Simulation summary

With GGA-PBEsol, we obtain for TiNbN2 [I41/amd] a lattice constant a of 4.300 Å, a c-axis length of 8.594 Å, a ρ of 7.056 g/cc and a mean nearest-neighbor separation of 2.117 Å.
Calculations on HgPt5P [P4/mmm, #123] (+2.4% biaxial strain parallel to (001)) with GGA-PBE yield a lattice constant a of 4.065 Å, a c-axis length of 7.058 Å, a ρ of 17.18 g/cc, a mean nearest-neighbor separation of 2.586 Å, a shortest Pt–X distance (X in the first shell) of 2.470 Å and a maximum first-shell bond length around platinum of 2.941 Å.
With GGA-PBEsol, we obtain for Ga2CO [P3m1, #156] (-1% uniaxial strain parallel to [11-20]) a lattice constant a of 3.304 Å, a c-axis length of 5.237 Å, a ρ of 5.658 g/cc, a mean nearest-neighbor separation of 1.965 Å, a shortest O–X distance (X in the first shell) of 2.036 Å and a maximum first-shell bond length around oxygen of 2.114 Å.
Calculations on InYO3 [R-3, #148] (P = 4.5 GPa) with GGA-PBEsol yield a lattice constant a of 5.600 Å, a c-axis length of 14.54 Å, a ρ of 6.353 g/cc, a mean nearest-neighbor separation of 2.141 Å and a mean distance d_avg of the 6 nearest atoms from the In site of 2.188 Å.